Calculated properties

Task: estimate the PET-OMAD-S (machine-learned potential) result for K2SbNbO6 (P4/mmm, no. 123) (biaxial ε∥ = -2.4%, (001) plane).
Answer: mean atomic volume 12.2 Å³ per atom

Q: What does Stillinger-Weber (force field) give for ordered HgSe0.25Te0.75 (P-43m, no. 215) (under uniaxial strain of -2.4% in the [111] direction)?
A: The mean atomic volume is 32.0 Å³ per atom.

Task: estimate the PBE result for WPt (P4/mmm, no. 123).
Answer: mean atomic volume 15.6 Å³ per atom

Task: estimate the PET-OMat-S (machine-learned potential) result for Zr2GeSiO8 (P-4m2).
Answer: mean atomic volume 24.9 Å³ per atom